Crystal & Space group & System & Method & Result & expt. \\
\hline
strontiofluorite (SrF2) & - & external pressure of 20 GPa & PBEsol & lattice parameter a 5.417 Å; density 5.248 g/cm^3; average nearest-neighbor distance 2.346 Å; distance from fluorine to the closest atom in its first coordination shell 2.346 Å; maximum distance from F to its first-shell neighbors 2.346 Å; relative volume change -16.41 % & SrF2 (fluorite type (C1), Fm-3m) at ambient pressure: a = 5.794 Å; SrF2 (fluorite, Fm-3m) at ambient pressure: density = 4.24 g/cm³ \\
Sr3CaS4 & Pm-3m & - & PBEsol & density 3.482 g/cm^3; average nearest-neighbor distance 2.951 Å; lattice parameter a 5.903 Å; mean separation ⟨d⟩ between calcium and its 6 closest neighbors 2.951 Å; mean separation ⟨d⟩ between strontium and its 6 closest neighbors 2.951 Å & - \\